DFT-PBEsol run on Rh5Ni (P4/mmm) finished: electronic density of states near the Fermi level (within about 0.2 eV) = 1.465 states/eV per atom